Simulation summary

[DD-PBE0 on HSE06 geometries] gallium(III) nitride, complex of an arsenic-on-nitrogen substitution and an iron-on-gallium substitution, charge 0, spin 5/2, about C3v symmetry, nucleus: Ga with 4 N at 1.96 to 1.97 Å, 5.62 Å from the atom with the most spin (remark: the isotropic part lacks core polarization): isotropic ⁶⁹Ga hyperfine coupling a = -3.03 MHz, axial ⁶⁹Ga hyperfine coupling b (A∥ = a + 2b) = 0.16 MHz